Calculated properties

Task: estimate the PBEsol result for AlO4V [Cmcm].
Answer: formation energy -2.69 eV per atom

Q: What does r²SCAN give for Ga3SiV2 [Fdd2]?
A: The formation energy is -0.10 eV per atom.

Task: estimate the SCAN+rVV10 result for Ca3In3O14Si2Ta [P321] (remark: doubtful: it includes the strain energy of another functional's geometry).
Answer: formation energy -2.82 eV per atom

Task: estimate the PBEsol result for Na2S2Sr [I4/mmm].
Answer: formation energy -1.29 eV per atom